A N_O center (4-fold site) in TiHfSr2O6 [I4/m] (site fraction 1/24) was studied in PBE, where its net spin moment of the cell equals 1 μB and its largest spin moment on one atom equals 0.555 μB.

a (110)-oriented chalcopyrite MgSiP2 surface (film 4.1 angstroms in thickness) was studied in LDA, where its electron affinity equals 4.73 eV.